At the DFT (r2SCAN) level, InAs (space group F-43m, no. 216) (one-dimensional strain normal to (110), laterally clamped) shows a tension-positive in-plane direct stress along [001] at the highest stress reached of 4.83 GPa, a normal stress along the in-plane direction transverse to [001] at the highest stress (tensile positive, compressive negative) of 2.20 GPa, a minimum In–As distance at maximum stress among atoms that are neighbors in the unstrained crystal of 2.69 Å and a maximum In–As bond length at peak stress (bonds as defined in the unstrained crystal) of 3.05 Å.
According to DFT (r2SCAN), CdTe (space group F-43m, no. 216) (one-dimensional strain normal to (111), laterally clamped) has a tension-positive in-plane direct stress along [1-10] at the highest stress reached of 1.85 GPa, a normal stress along the in-plane direction transverse to [1-10] at the highest stress (tensile positive, compressive negative) of 1.85 GPa, a minimum Cd–Te distance at maximum stress among atoms that are neighbors in the unstrained crystal of 2.9 Å and a maximum Cd–Te bond length at peak stress (bonds as defined in the unstrained crystal) of 3.19 Å.
At the DFT (r2SCAN) level, GaSb (space group F-43m, no. 216) ((110) biaxial tension, equal in-plane strains, zero out-of-plane normal stress) shows a tension-positive in-plane direct stress along [001] at the highest stress reached of 8.92 GPa, a normal stress along the in-plane direction transverse to [001] at the highest stress (tensile positive, compressive negative) of 9.32 GPa, a minimum Ga–Sb distance at maximum stress among atoms that are neighbors in the unstrained crystal of 2.77 Å and a maximum Ga–Sb bond length at peak stress (bonds as defined in the unstrained crystal) of 3.04 Å.
At the DFT (r2SCAN) level, Al3Sc (space group Pm-3m) (L12 structure, in biaxial tension in (100), equal strains in the plane, free along its normal) (remark: past the first instability in r2SCAN) shows a tension-positive in-plane direct stress along [010] at the highest stress reached of 12.4 GPa, a normal stress along the in-plane direction transverse to [010] at the highest stress (tensile positive, compressive negative) of 12.4 GPa, a minimum Al–Sc distance at maximum stress among atoms that are neighbors in the unstrained crystal of 2.96 Å, a maximum Al–Sc bond length at peak stress (bonds as defined in the unstrained crystal) of 3.18 Å, a shortest Al–Al bond length at peak stress among bonds present in the unstrained crystal of 2.96 Å and a length of the longest original Al–Al bond at the stress maximum of 3.18 Å.